Calculations on LaTe2 (C2/m) (+0.75% uniaxial strain along [100]) with WC yield a calculated energy gap of 0.52 eV. Calculations on Ga4InSb2As3 (R3m, rhombohedral) with DFT (r2SCAN) yield an atomic volume of 26.4 A^3/atom. With DFT (r2SCAN), we obtain for SnCa3F2 (Cmcm, orthorhombic) a maximum first-shell bond length around fluorine of 2.300 Å. With DFT (r2SCAN), we obtain for IrRh3 (Pm-3m, cubic) ([001] axis strained uniaxially by -3%) a min. optical phonon freq. at Γ (imag. as negative) of 147.7 1/cm. With HISS, we obtain for PbTi5 (P2/m, monoclinic) a DOS within ~0.4 eV of E_F of 0.478 states/eV per atom. With DFT (r2SCAN), we obtain for V3NbC4 (Pmmm, orthorhombic) an atomic volume of 9.6 A^3/atom. With DFT (PBEsol), we obtain for rubidium hydrogen sulfide (Cmcm, orthorhombic) (at a pressure of 1.5 GPa) a calculated E_g (direct) of 3.058 eV. Calculations on Al2Se2Te (I41md) (-3% uniaxial strain along [100]) with rSCAN yield an atomic volume of 28.3 A^3/atom. With DFT (PBEsol), we obtain for Co4MnY (F-43m, cubic) a formation energy of -0.04 eV atom⁻¹. Calculations on CdSc2 (P6_3/mmc, hexagonal) with HSE12+SOC yield a calculated energy gap of 0.00 eV. Calculations on Ag2NaKTe2 (P-3m1, trigonal) with DFT (PBEsol) yield a conduction-band effective mass of 0.06 m0. With DFT (r2SCAN), we obtain for LiCsI2 (P4/nmm, tetragonal) ([001] axis strained uniaxially by -3%) a unit cell dimension a of 5.641 Å, a unit-cell edge length c of 10.33 Å, a density of 3.977 g/cm³, an average distance from each atom to its closest neighbor of 3.010 Å, a shortest Li–neighbor distance in the first coordination shell of 2.673 Å and a maximum first-shell bond length around lithium of 2.957 Å.